- Fe4SeS3, sheet: GGA-PBE (remark: doubtful: it includes the strain energy of another functional's geometry) energy of mixing from FeS and FeSe as such sheets -4.103 meV/atom